rev-vdW-DF2 gives the Ir(CH2CHCH2)(CO)3 + O → Ir(CH2CHCH2)(CO)2 + CO2 reaction with all species adsorbed on Ir(211) a Ir-C distance in the transition state (breaking bond) of 2.17 Å, a C-O distance in the transition state (forming bond) of 1.87 Å, a magnitude of the transition state's imaginary frequency (rigid slab) of 372 cm-1, a net Bader charge on the adsorbate in the transition state of -1.09 e and a zero-point correction to the forward barrier of -0.02 eV.